Within PBEsol, Rh diffusion in bulk hcp Ru (remark: the same calculation in r2SCAN missed its lab check) is found to have an energy barrier for migration of the pair formed by Rh on a Ru site and a Ru vacancy of 2.47 eV.